Computed values

According to DFT (r2SCAN), an In atom (bonded to 5 O; to 6 O without the defect; 2.15 Å from the defect) at an O vacancy holding one H (charge +1; as H on metal; the missing O was bonded to 2 In and 2 Ga; nearest metals Ga at 1.9 Å, In at 2.2 Å, Ga at 2.6 Å, In at 2.8 Å and In at 3.5 Å) in InGaZnO₄ quenched into the amorphous state at 270 K ps⁻¹ (remark: not checked against measurements; a learned potential made the glass; without the cell's charged background, about 0.2 eV higher per unit of positive charge; with the core hole its sign may differ) has an In 1s binding energy shift without final-state effects, relative to the In average in the defect-free film of 0.09 eV and a ΔE_B(In 1s, initial state) with respect to the same site in the defect-free cell of 0.32 eV.